Simulation summary

## rhombohedral FeLa2LiO6 (R-3, #148)
r2SCAN+rVV10 results
bulk modulus B_0: 138 GPa

## tetragonal TiThYKO6 (P4/nmm, #129)
hybrid DFT (HSE06) results
calculated direct band gap: 3.56 eV